Simulation summary

[PBEsol] YRhO₃ (111) (Pnma, no. 62) (remark: may be polar): surface energy = 1.9 J/m2
[PBEsol] CrTi₁₅N₁₆ (Im3̄m, no. 229): magnetic moment = 0.0 μB/atom
[HSE06] CaNbO₄ (P2₁/c, no. 14): formation energy = -2.7 eV/atom
[r2SCAN] W2Si (I4/mcm): mean surface energy of the equilibrium shape = 2.59 J/m², flatness of the equilibrium shape = 1.04, elongation of the equilibrium shape = 1, sphericity of the equilibrium shape = 0.95, formation energy of a 5 nm particle = 0.157 eV per atom
[HSE06+D3] CuMg₂GaTe₄ (I4̄2m, no. 121): formation energy = -0.6 eV/atom
[r2SCAN] Ca₃Ni₃Cu (Cmcm, no. 63): volume = 19 Å³/atom
[r²SCANh] Bi₁₇Sc₆SbO₃₆ (P1, no. 1): calculated band gap with spin-orbit coupling = 3.21 eV, density = 7.78 g/cm³
[r2SCAN] Nd₃Ru₂B₂N₃ (I4/mmm, no. 139) (remark: 4f moments left out): magnetic moment = 0.0 μB/atom